Relaxed structures from a DFT study of Si on Hf's site near the interface of orthorhombic Hf0.5Zr0.5O2(100) on amorphous SiO2

They can include metastable forms and reference structures, such as a clean host or a free molecule. Learned potentials proposed many of the starting structures, and made any amorphous part.

A periodic cell (Hf24O174Si38Zr25, charge -2), relaxed in r2SCAN:
261
Lattice="11.3069 0 0 0.0483 11.343 0 0 0 25.8547" pbc="T T T"
O 11.211 10.22 0
O 6.762 1.019 0.101
O 2.872 5.987 0.107
O 9.337 1.847 0.245
O 4.94 7.622 0.18
O 7.268 8.808 0.205
O 4.893 4.092 0.331
O 0.359 6.758 0.272
O 2.464 10.907 0.358
Zr 2.422 1.808 0.949
Zr 9.135 4.085 0.919
Hf 1.108 4.969 0.977
Hf 3.569 9.3 1.092
Zr 11.311 8.567 1.177
Hf 5.914 2.749 1.302
Zr 4.648 5.808 1.256
Zr 6.86 10.66 1.255
Hf 10.482 0.568 1.411
Hf 8.232 7.363 1.37
O 4.266 1.558 1.731
O 8.823 10.7 1.685
O 10.94 3.646 1.789
O 6.604 6.156 1.795
O 1.878 8.405 1.855
O 0.963 1.033 2.425
O 7.698 3.273 2.36
O 2.035 3.354 2.423
O 5.336 10.037 2.378
O 8.907 5.567 2.532
O 9.924 7.878 2.53
O 3.181 5.531 2.592
O 4.18 7.855 2.609
O 6.497 0.977 2.678
O 11.05 10.194 2.656
O 5.292 4.002 2.924
O 0.704 6.081 2.873
O 7.499 8.648 2.901
O 9.807 1.582 3.048
O 3.037 10.661 2.973
Zr 4.634 0.47 3.605
Zr 0.279 2.799 3.607
Zr 7.079 5.066 3.609
Zr 2.452 7.291 3.611
Zr 9.296 9.64 3.709
Hf 5.67 8.547 3.933
Hf 7.968 1.766 3.969
Hf 3.442 4.032 3.983
Hf 10.324 6.25 3.994
Hf 1.284 10.833 3.965
O 3.521 1.942 4.407
O 5.84 6.486 4.392
O 1.261 8.75 4.449
O 10.358 4.191 4.451
O 8.11 11.052 4.463
O 0.529 1.229 4.996
O 7.307 3.495 4.967
O 9.591 8.035 5.018
O 5.087 10.292 5.004
O 2.781 5.763 5.072
O 6.188 1.234 5.245
O 1.707 3.504 5.196
O 8.5 5.757 5.163
O 3.945 8.043 5.185
O 10.745 10.321 5.239
O 4.706 4.196 5.639
O 0.236 6.477 5.647
O 6.993 8.757 5.59
O 9.201 1.948 5.662
O 2.514 11.039 5.66
Zr 4.605 6.303 6.237
Zr 2.341 1.758 6.293
Zr 9.126 4.006 6.267
Zr 0.101 8.58 6.266
Zr 6.89 10.848 6.259
Hf 10.393 0.578 6.599
Hf 5.857 2.81 6.607
Hf 1.403 5.084 6.643
Hf 8.145 7.365 6.552
Hf 3.686 9.652 6.596
O 6.465 6.152 7.008
O 10.976 3.957 7.096
O 1.962 8.535 7.081
O 8.713 10.775 7.125
O 4.162 1.66 7.164
O 0.876 1.048 7.563
O 7.625 3.366 7.575
O 9.931 7.878 7.587
O 5.455 10.188 7.65
O 3.193 5.611 7.656
O 4.359 7.915 7.728
O 8.812 5.628 7.816
O 11.051 10.161 7.825
O 6.574 1.09 7.861
O 1.987 3.355 7.914
O 7.545 8.507 8.181
O 9.799 1.785 8.256
O 5.261 3.902 8.33
O 0.779 6.25 8.265
O 3.106 10.718 8.349
Zr 2.57 7.399 8.833
Zr 0.161 2.852 8.917
Zr 6.969 5.134 8.855
Zr 9.205 9.649 8.894
Zr 4.859 0.557 9.028
Hf 10.273 6.378 9.143
Hf 1.265 10.756 9.145
Hf 5.711 8.654 9.221
Hf 7.95 1.853 9.293
Hf 3.498 3.99 9.371
O 5.884 6.614 9.645
O 1.269 8.705 9.655
O 10.421 4.395 9.772
O 3.584 1.933 9.949
O 8.601 11.293 9.915
O 0.62 1.181 10.064
O 7.471 3.639 10.168
O 2.645 5.797 10.225
O 9.678 8.081 10.195
O 3.935 8.042 10.293
O 5.134 10.308 10.308
O 6.331 1.149 10.447
O 8.443 5.955 10.4
O 10.83 10.277 10.399
O 7.315 9.053 10.622
O 1.637 3.503 10.654
O 9.393 2.235 10.905
O 4.68 4.459 10.909
O 0.093 6.554 11.023
O 2.3 10.904 11.072
Zr 4.486 6.364 11.338
Zr 2.186 1.575 11.443
Zr 9.016 4.21 11.406
Zr 0.243 8.635 11.484
Hf 10.042 0.418 11.561
Hf 8.262 7.577 11.702
Zr 6.796 10.836 11.723
Hf 1.296 5.254 11.827
O 6.292 6.824 12.202
O 1.931 8.538 12.389
O 10.836 4.056 12.487
O 8.412 0.099 12.56
O 0.26 1.5 12.588
Hf 3.348 9.974 12.696
O 3.094 5.98 12.841
O 9.848 8.092 12.898
O 3.259 0.864 13.035
O 8.459 5.728 13.004
O 10.848 10.312 12.98
O 7.23 8.938 13.116
O 5.269 11 13.117
Si 7.173 3.079 13.29
O 1.803 3.345 13.346
O 4.577 8.351 13.272
O 6.326 1.742 13.418
Si 0.205 2.897 13.36
Si 6.084 7.877 13.476
O 0.847 5.946 13.73
Si 4.752 1.211 13.799
O 4.297 2.923 13.828
Si 10.247 9.229 14.018
Si 2.315 6.218 14.299
O 6.791 4.226 14.387
Si 7.637 5.636 14.411
Si 2.977 3.466 14.534
O 2.563 10.055 14.494
O 6.61 6.892 14.696
O 10.937 2.742 14.822
O 0.209 8.701 14.864
O 2.926 4.955 15.137
O 9.091 9.49 15.143
O 2.493 7.506 15.254
Si 1.746 8.952 15.313
O 4.702 0.937 15.459
O 8.656 5.524 15.652
O 2.624 2.457 15.76
O 0.329 0.376 15.978
Si 10.988 1.839 16.149
O 9.425 1.657 16.537
Si 3.987 1.96 16.495
O 4.874 3.333 16.719
Si 9.138 9.087 16.72
O 9.688 7.577 16.895
O 1.553 9.514 16.852
Si 9.458 5.993 16.955
O 10.796 5.103 17.138
Si 0.437 10.629 17.194
O 0.441 2.689 17.292
O 7.414 3.131 17.304
O 7.666 9.22 17.45
O 10.242 10.032 17.437
Si 8.625 2.214 17.818
Si 5.989 3.672 17.826
O 3.677 1.42 18
Si 11.017 3.84 18.144
O 6.117 5.239 18.246
O 8.683 5.634 18.314
O 0.726 0.129 18.54
O 8.06 0.945 18.627
O 9.653 3.123 18.696
Si 6.998 8.971 18.929
O 5.595 2.808 19.14
Si 7.34 5.877 19.134
O 5.381 9.075 19.194
Si 4.297 1.886 19.432
O 0.619 4.283 19.379
O 7.294 7.458 19.379
O 1.195 6.89 19.664
O 7.696 10.032 19.932
Si 8.39 0.119 19.969
O 0.526 9.409 19.983
Si 0.255 10.992 19.993
O 4.804 0.58 20.211
O 10.002 11.253 20.179
Si 1.112 5.43 20.372
O 3.018 8.687 20.413
O 3.31 2.679 20.46
O 7.458 5.11 20.543
Si 1.464 8.241 20.529
Si 4.62 8.776 20.617
O 2.589 5.12 20.915
O 0.955 0.438 21.162
O 7.896 1.014 21.192
O 5.036 4.454 21.241
O 5.174 7.432 21.333
Si 3.538 3.955 21.467
O 0.136 5.522 21.66
O 4.978 9.91 21.719
Si 4.691 0.151 21.771
Si 6.532 4.645 21.78
O 0.941 7.978 22.043
O 3.249 0.461 22.35
O 7.099 3.261 22.354
Si 7.207 1.664 22.463
Si 1.679 0.668 22.572
O 5.765 0.963 22.661
Si 0.402 6.642 22.811
O 6.468 5.798 22.91
Si 5.433 7.048 22.895
O 1.378 2.149 23.146
O 3.339 3.717 23.056
O 4.045 6.71 23.613
O 8.153 1.383 23.745
O 10.356 6.761 23.665
O 6.139 8.266 23.71
O 1.247 10.905 23.657
O 1.595 6.258 23.803
Si 2.493 2.85 24.146
Si 2.798 6.965 24.653
O 3.306 1.712 24.928
O 2.64 8.489 25.149
Si 5.869 8.671 25.238
Si 7.961 1.867 25.257
Si 10.193 6.415 25.26
Si 1.159 11.063 25.251
O 1.872 3.563 25.502
O 10.705 4.778 25.5
O 7.46 3.369 25.586
O 5.204 10.094 25.628
O 0.6 1.19 25.752
O 8.646 5.863 25.778
O 9.69 7.959 25.844

A periodic cell (Hf24O174Si38Zr25, charge -2), relaxed in r2SCAN:
261
Lattice="11.3069 0 0 0.0483 11.343 0 0 0 25.8547" pbc="T T T"
O 11.204 10.206 0.004
O 6.746 1.007 0.126
O 2.874 5.971 0.098
O 4.941 7.61 0.203
O 7.265 8.8 0.224
O 9.323 1.835 0.267
O 4.881 4.074 0.342
O 0.36 6.748 0.269
O 2.451 10.89 0.363
Zr 9.126 4.077 0.92
Zr 2.412 1.789 0.957
Hf 1.104 4.955 0.972
Hf 3.558 9.285 1.1
Zr 11.298 8.552 1.183
Hf 5.899 2.732 1.317
Zr 4.636 5.789 1.264
Zr 6.845 10.645 1.277
Hf 10.473 0.549 1.42
Hf 8.224 7.345 1.372
O 8.809 10.687 1.704
O 4.252 1.54 1.75
O 10.933 3.638 1.791
O 6.596 6.131 1.792
O 1.867 8.392 1.855
O 0.947 1.019 2.437
O 2.025 3.338 2.424
O 7.685 3.257 2.365
O 5.321 10.023 2.402
O 8.9 5.552 2.526
O 9.908 7.866 2.533
O 3.158 5.518 2.59
O 4.158 7.847 2.633
O 6.482 0.96 2.697
O 11.039 10.178 2.669
O 5.271 3.989 2.933
O 0.689 6.078 2.878
O 7.481 8.623 2.918
O 3.018 10.649 2.993
O 9.794 1.566 3.06
Zr 4.616 0.451 3.623
Zr 0.265 2.785 3.61
Zr 7.064 5.051 3.608
Zr 2.429 7.277 3.618
Zr 9.278 9.625 3.721
Hf 7.957 1.745 3.979
Hf 3.421 4.019 3.985
Hf 10.305 6.24 3.995
Hf 5.65 8.529 3.957
Hf 1.266 10.818 3.983
O 3.499 1.925 4.421
O 10.338 4.176 4.449
O 5.812 6.466 4.39
O 1.246 8.736 4.465
O 8.087 11.03 4.489
O 0.509 1.215 5.016
O 7.283 3.472 4.963
O 9.575 8.021 5.021
O 5.056 10.277 5.04
O 8.474 5.744 5.142
O 2.762 5.75 5.072
O 1.682 3.496 5.184
O 3.941 8.023 5.233
O 6.161 1.212 5.254
O 10.721 10.308 5.256
O 6.969 8.745 5.61
O 9.178 1.919 5.68
O 4.675 4.176 5.659
O 0.21 6.466 5.656
O 2.482 11.008 5.693
Zr 2.313 1.743 6.293
Zr 9.11 3.993 6.258
Zr 4.577 6.282 6.255
Zr 0.096 8.573 6.289
Zr 6.848 10.827 6.277
Hf 8.126 7.343 6.542
Hf 10.365 0.55 6.629
Hf 5.836 2.778 6.602
Hf 1.379 5.077 6.637
Hf 3.655 9.626 6.648
O 6.439 6.121 6.988
O 10.945 3.967 7.102
O 1.95 8.496 7.11
O 4.132 1.639 7.179
O 8.668 10.743 7.169
O 0.851 1.034 7.595
O 7.603 3.342 7.559
O 9.901 7.877 7.586
O 3.176 5.579 7.658
O 5.45 10.142 7.719
O 8.806 5.604 7.762
O 4.317 7.898 7.828
O 11.026 10.149 7.839
O 6.539 1.071 7.867
O 1.937 3.333 7.876
O 7.498 8.396 8.21
O 9.773 1.772 8.287
O 0.789 6.24 8.278
O 5.264 3.852 8.363
O 3.083 10.707 8.379
Zr 6.956 5.111 8.819
Zr 0.167 2.83 8.922
Zr 2.568 7.361 8.932
Zr 9.116 9.623 8.93
Zr 4.823 0.516 9.045
Hf 10.258 6.364 9.09
Hf 1.218 10.77 9.16
Hf 7.921 1.844 9.29
Hf 3.49 3.952 9.273
Hf 5.673 8.568 9.316
O 5.749 6.494 9.613
O 10.356 4.374 9.743
O 1.287 8.725 9.663
O 3.583 1.95 9.913
O 8.608 11.318 9.969
O 0.545 1.163 10.107
O 7.465 3.624 10.139
O 2.699 5.727 10.247
O 9.71 8.06 10.175
O 8.407 5.978 10.315
O 6.298 1.098 10.421
O 5.076 10.23 10.418
O 10.814 10.262 10.409
O 3.923 8.032 10.516
O 7.428 9.118 10.536
O 1.569 3.478 10.638
O 0.076 6.514 10.938
O 9.312 2.256 11.009
O 2.383 10.957 11.068
Zr 9.025 4.237 11.324
Zr 4.579 5.957 11.357
Zr 2.218 1.604 11.472
Zr 0.184 8.589 11.462
Hf 10.071 0.446 11.58
Hf 8.29 7.571 11.673
Zr 6.898 10.838 11.686
Hf 1.29 5.263 11.823
O 6.332 7.035 12.009
O 5.743 4.481 12.217
Hf 3.512 9.547 12.203
O 1.909 8.368 12.269
O 10.82 4.081 12.462
O 8.399 0.205 12.597
O 0.301 1.54 12.634
O 8.468 5.656 12.896
O 3.075 5.9 12.892
O 9.852 8.069 12.919
O 10.789 10.318 12.934
O 5.236 10.95 13.015
O 3.413 1.459 13.051
O 7.281 9.013 13.065
O 5.973 2.027 13.436
Si 0.189 2.953 13.376
O 1.752 3.504 13.44
Si 6.156 7.902 13.406
O 4.648 8.344 13.413
Si 5.757 3.635 13.546
O 0.75 6.174 13.589
Si 4.765 0.97 13.777
Si 10.255 9.24 14.011
O 2.639 10.143 14.002
O 4.312 3.799 14.24
Si 2.191 6.381 14.253
Si 7.744 5.601 14.36
O 6.943 4.202 14.513
O 6.735 6.88 14.562
Si 2.805 3.766 14.713
O 10.845 2.831 14.815
O 0.287 8.854 14.812
Si 1.879 9.189 15.031
O 2.547 7.707 15.078
O 9.119 9.464 15.157
O 4.622 0.951 15.432
O 2.431 5.183 15.351
O 8.846 5.614 15.533
O 2.622 2.569 15.777
O 0.329 0.49 15.893
Si 10.942 1.914 16.131
Si 3.969 2.004 16.483
O 9.41 1.681 16.582
O 1.802 9.793 16.574
Si 9.253 9.108 16.74
O 4.91 3.321 16.754
Si 9.511 6.019 16.93
O 9.776 7.598 16.954
Si 0.58 10.72 17.069
O 10.835 5.142 17.209
O 0.434 2.725 17.274
O 7.431 3.168 17.393
O 10.428 10.036 17.359
O 7.8 9.273 17.505
Si 8.642 2.244 17.878
Si 5.989 3.67 17.889
O 3.645 1.448 17.98
Si 11.05 3.859 18.178
O 8.612 5.618 18.196
O 6.067 5.241 18.312
O 0.87 0.142 18.468
O 8.075 0.97 18.682
O 9.689 3.146 18.744
Si 7.094 8.986 18.96
Si 7.345 5.882 19.119
O 5.583 2.77 19.175
O 5.472 9.081 19.211
Si 4.265 1.865 19.428
O 0.692 4.262 19.4
O 7.371 7.462 19.386
O 1.28 6.875 19.662
O 0.629 9.403 19.898
Si 0.368 10.988 19.905
Si 8.488 0.118 19.985
O 7.783 10.034 19.986
O 10.111 11.258 20.065
O 4.726 0.522 20.173
Si 1.177 5.423 20.382
O 3.09 8.679 20.432
O 3.313 2.663 20.487
O 7.496 5.115 20.527
Si 1.529 8.238 20.511
Si 4.694 8.772 20.625
O 2.647 5.116 20.947
O 1.045 0.397 21.122
O 8.066 0.988 21.252
O 5.088 4.4 21.277
O 5.234 7.42 21.341
Si 3.578 3.933 21.494
O 0.175 5.534 21.648
Si 4.714 0.139 21.748
O 5.057 9.906 21.726
Si 6.593 4.634 21.777
O 0.949 8 22.012
O 7.212 3.263 22.334
O 3.295 0.413 22.402
Si 7.277 1.664 22.45
Si 1.716 0.634 22.561
O 5.806 1.009 22.557
Si 0.421 6.663 22.795
O 6.514 5.784 22.912
Si 5.471 7.028 22.904
O 1.409 2.118 23.131
O 3.363 3.7 23.081
O 4.079 6.688 23.619
O 10.376 6.762 23.658
O 6.158 8.247 23.733
O 1.242 10.893 23.654
O 8.142 1.353 23.779
O 1.617 6.283 23.783
Si 2.502 2.827 24.152
Si 2.823 6.956 24.647
O 3.309 1.694 24.948
O 2.667 8.479 25.149
Si 1.15 11.051 25.249
Si 7.947 1.852 25.281
Si 10.195 6.405 25.252
Si 5.869 8.658 25.255
O 1.863 3.544 25.499
O 10.702 4.768 25.497
O 7.446 3.356 25.596
O 5.202 10.08 25.646
O 0.59 1.175 25.757
O 8.644 5.853 25.77
O 9.685 7.945 25.845

A periodic cell (Hf24O174Si38Zr25, charge -1, net moment 1 μB), relaxed in r2SCAN:
261
Lattice="11.3069 0 0 0.0483 11.343 0 0 0 25.8547" pbc="T T T"
O 9.72 7.956 0.001
O 11.239 10.232 0.015
O 6.782 1.023 0.123
O 2.888 5.983 0.147
O 4.954 7.631 0.206
O 7.289 8.792 0.231
O 9.357 1.843 0.257
O 0.375 6.743 0.298
O 4.903 4.08 0.398
O 2.498 10.908 0.359
Zr 2.47 1.816 0.937
Zr 9.164 4.08 0.941
Hf 1.125 4.949 0.969
Hf 3.596 9.297 1.102
Zr 0.046 8.569 1.173
Hf 5.955 2.743 1.343
Zr 4.68 5.822 1.273
Zr 6.895 10.659 1.26
Hf 10.52 0.572 1.422
Hf 8.274 7.359 1.394
O 4.304 1.543 1.744
O 8.859 10.691 1.706
O 10.971 3.635 1.813
O 6.636 6.149 1.836
O 1.912 8.399 1.887
O 1.008 1.041 2.437
O 7.748 3.273 2.405
O 2.086 3.369 2.439
O 5.392 10.035 2.404
O 9.98 7.876 2.543
O 8.954 5.567 2.561
O 4.221 7.867 2.643
O 6.544 0.977 2.695
O 3.277 5.536 2.659
O 11.096 10.195 2.666
O 0.766 6.063 2.908
O 7.55 8.625 2.943
O 5.355 3.953 3.006
O 3.081 10.654 2.985
O 9.851 1.575 3.076
Zr 4.679 0.466 3.608
Zr 0.333 2.8 3.617
Zr 7.13 5.061 3.64
Zr 2.497 7.288 3.632
Zr 9.341 9.638 3.716
Hf 8.012 1.771 3.989
Hf 3.503 4.025 4.02
Hf 10.38 6.246 4.012
Hf 5.717 8.543 3.961
Hf 1.327 10.835 3.965
O 3.556 1.931 4.427
O 10.406 4.184 4.491
O 5.892 6.474 4.453
O 1.315 8.756 4.48
O 8.144 11.049 4.482
O 0.575 1.229 5.011
O 7.365 3.501 5.032
O 9.647 8.033 5.036
O 5.136 10.296 5.029
O 2.845 5.767 5.121
O 6.216 1.26 5.248
O 1.768 3.501 5.241
O 8.549 5.752 5.189
O 4.002 8.043 5.227
O 10.786 10.328 5.245
O 7.029 8.74 5.637
O 9.23 1.941 5.697
O 4.74 4.188 5.733
O 0.293 6.479 5.682
O 2.558 11.036 5.679
Zr 2.395 1.74 6.296
Zr 9.188 4.006 6.299
Zr 4.667 6.308 6.277
Zr 0.152 8.596 6.275
Zr 6.935 10.857 6.26
Hf 10.44 0.572 6.608
Hf 5.921 2.797 6.635
Hf 8.203 7.349 6.569
Hf 3.733 9.649 6.618
Hf 1.479 5.099 6.657
O 11.069 3.963 7.107
O 6.519 6.111 7.101
O 2.018 8.52 7.112
O 8.757 10.733 7.136
O 4.215 1.676 7.195
O 0.917 1.084 7.573
O 9.978 7.898 7.604
O 7.644 3.393 7.67
O 3.273 5.601 7.714
O 5.511 10.178 7.685
O 6.646 1.084 7.808
O 8.908 5.615 7.805
O 4.404 7.923 7.781
O 11.105 10.176 7.829
O 2.091 3.378 7.998
O 9.841 1.846 8.241
O 7.574 8.421 8.236
O 0.871 6.247 8.308
O 3.14 10.741 8.357
O 5.347 3.829 8.582
Zr 0.208 2.887 8.911
Zr 7.027 5.149 8.923
Zr 2.62 7.399 8.861
Zr 9.209 9.655 8.924
Zr 4.907 0.569 8.998
Hf 10.34 6.407 9.129
Hf 1.293 10.769 9.15
Hf 8.013 1.913 9.273
Hf 5.762 8.646 9.261
Hf 3.51 3.978 9.419
O 5.765 6.539 9.725
O 1.318 8.719 9.669
O 10.507 4.439 9.79
O 8.665 0.04 9.851
O 3.624 1.946 9.997
O 0.609 1.205 10.059
O 9.759 8.088 10.206
O 6.394 1.184 10.317
O 2.825 5.772 10.318
O 8.461 6.016 10.328
O 5.179 10.331 10.329
O 3.935 8.127 10.358
O 10.857 10.29 10.408
O 7.433 9.164 10.589
O 1.677 3.535 10.689
O 9.308 2.313 10.921
O 0.185 6.581 11.027
O 2.303 10.93 11.085
O 7.077 3.822 11.169
Zr 2.163 1.603 11.446
Zr 9.066 4.289 11.351
Hf 10.04 0.462 11.532
O 4.659 4.335 11.463
Zr 4.439 6.573 11.498
Zr 0.285 8.672 11.5
Hf 8.33 7.64 11.686
Zr 6.778 10.951 11.741
Hf 1.304 5.265 11.903
O 6.357 6.94 12.131
Si 5.901 3.635 12.318
O 1.975 8.586 12.41
O 8.393 0.221 12.535
O 0.247 1.552 12.544
O 10.823 4.088 12.513
O 5.906 2.03 12.721
Hf 3.364 10.04 12.697
O 8.532 5.808 12.936
O 3.055 6.011 12.949
O 9.88 8.171 12.897
O 3.228 0.927 13.036
O 10.842 10.4 12.964
O 7.24 9.06 13.08
O 4.593 8.333 13.151
O 5.288 11.07 13.157
Si 0.147 2.903 13.389
O 1.725 3.384 13.438
Si 6.135 7.97 13.434
Si 4.724 1.339 13.699
O 6.45 4.455 13.652
O 0.785 6.011 13.759
O 4.203 3.063 13.9
Si 10.258 9.324 14.018
Si 7.48 5.598 14.173
Si 2.234 6.253 14.386
O 2.624 10.093 14.511
Si 2.87 3.509 14.645
O 6.62 6.953 14.616
O 10.809 2.64 14.801
O 0.232 8.8 14.849
O 9.089 9.598 15.118
O 2.756 4.983 15.27
O 2.483 7.558 15.284
Si 1.767 9.017 15.329
O 4.818 1.076 15.36
O 8.316 5.231 15.518
O 2.604 2.405 15.801
O 0.194 0.297 15.993
Si 10.868 1.769 16.155
Si 4.028 1.97 16.469
O 9.448 7.427 16.51
O 9.316 1.591 16.562
Si 9.074 8.999 16.639
O 4.806 3.396 16.73
Si 9.216 5.847 16.722
O 10.578 4.986 16.913
O 1.576 9.541 16.87
Si 0.366 10.555 17.213
O 0.34 2.656 17.259
O 7.336 3.136 17.283
O 7.635 9.163 17.426
O 10.246 9.788 17.448
Si 8.525 2.205 17.822
Si 5.933 3.706 17.833
O 3.772 1.351 17.955
Si 10.891 3.849 18.045
O 8.57 5.642 18.18
O 6.033 5.27 18.255
O 0.628 0.091 18.538
O 7.954 0.959 18.659
O 9.563 3.129 18.672
Si 6.974 8.948 18.918
O 5.581 2.823 19.142
Si 7.294 5.879 19.106
O 0.486 4.415 19.235
O 5.357 9.052 19.189
Si 4.32 1.851 19.41
O 7.287 7.45 19.406
O 1.183 6.934 19.665
O 7.662 10.016 19.913
Si 8.322 0.114 19.978
Si 0.189 10.996 20.015
O 0.479 9.421 20.064
O 4.843 0.571 20.219
O 9.937 11.263 20.169
Si 1.06 5.449 20.306
O 3.301 2.634 20.417
O 2.999 8.729 20.42
O 7.439 5.081 20.497
Si 1.455 8.261 20.559
Si 4.603 8.782 20.622
O 2.532 5.052 20.806
O 0.887 0.47 21.168
O 7.84 0.973 21.228
O 4.995 4.47 21.205
O 5.133 7.433 21.347
Si 3.504 3.931 21.404
O 0.139 5.518 21.64
Si 6.499 4.638 21.736
O 4.978 9.908 21.729
Si 4.68 0.147 21.777
O 0.98 7.954 22.08
O 3.216 0.454 22.304
O 7.047 3.254 22.33
Si 7.163 1.663 22.481
Si 1.653 0.668 22.56
O 5.723 0.962 22.704
Si 0.424 6.609 22.815
O 6.457 5.788 22.873
Si 5.427 7.041 22.898
O 3.308 3.712 23.003
O 1.361 2.14 23.161
O 4.056 6.699 23.652
O 10.379 6.732 23.677
O 6.153 8.243 23.725
O 1.254 10.902 23.662
O 8.135 1.417 23.753
O 1.606 6.219 23.828
Si 2.496 2.851 24.123
Si 2.8 6.947 24.675
O 3.325 1.724 24.912
O 2.634 8.471 25.181
Si 5.895 8.663 25.25
Si 7.976 1.876 25.273
Si 10.214 6.407 25.271
Si 1.188 11.069 25.253
O 1.895 3.566 25.494
O 10.724 4.764 25.517
O 7.477 3.374 25.635
O 5.235 10.088 25.644
O 0.635 1.195 25.769
O 8.672 5.858 25.807
